Computed values

Q: What does PBE+D3(BJ) give for ordered SnSe<sub>1.5</sub>S<sub>0.5</sub> [Cm, no. 8]?
A: The average volume per atom is 24.8 A^3/atom.